Computed values

PBEsol run on AuAl (Pnma, no. 62), (010) slab, 7.0 Å film (remark: doubtful) finished: average DOS within approximately ±0.2 eV of the Fermi level = 0.316 states/eV per atom
HSE06 run on Cs2GeF2Cl4 (I4/mmm, no. 139) finished: calculated bandgap = 4.8 eV
HSE06 run on Ta2NbWC3 (R3m, no. 160) finished: calculated bandgap = 0.0 eV
HSE06 run on Ta4Mn (I4/m, no. 87), (101) slab, 8.6 Å film (remark: doubtful: it includes the strain energy of another functional's geometry) finished: surface energy = 3.3 J/m2
PBEsol run on CuCdAlS3 (Cm, no. 8), neutral cadmium vacancy defect, 36-atom cell (remark: doubtful: the moment doesn't fit the electron count, so bands are partly filled on this k-mesh) finished: M_tot per cell = 0.768 Bohr magnetons, highest spin magnetic moment among all atomic sites = 0.072 Bohr magnetons
r2SCAN run on Fe3PtPdNi3 (P4mm), Cu substituting for Pd, 1 in 4 finished: ΔE_sub = 0.5 eV
r2SCAN run on Ba2NiTe4O10Cl2 (P-1, no. 2), arsenic incorporated on the oxygen sublattice (site 5 of 5), 1 in 20 finished: a = 5.528 Å, b-axis lattice constant = 7.864 Å, unit-cell parameter c = 9.337 Å, avg. dopant–NN distance (2 neighbors) = 2.574 Å, change in cell volume per atom = 4.283 %
PET-OMAD-S (machine-learned potential) run on V7Mo2 (C2/m, no. 12) finished: bulk modulus = 183 GPa
r2SCAN+rVV10 run on HfZr4Ag (P4/mmm), (110) surface, 8.8 Å film finished: surface energy = 1.9 J/m2
PBEsol run on ZrCuSi (Pnma, no. 62), (001) slab, 14.4 Å film finished: work function Φ = 3.5 eV
PBEsol run on rhombohedral perovskite lanthanum aluminate, molybdenum incorporated on the aluminum sublattice, 1 in 8 finished: ΔE_sub = 5.1 eV
PBEsol run on SnGeSeTe (Cm), Sb substituting for Se, 1 in 9 finished: a = 7.262 Å, b-axis lattice constant = 4.173 Å, unit-cell parameter c = 7.460 Å, avg. dopant–NN distance (6 neighbors) = 2.941 Å, change in cell volume per atom = 0.071 %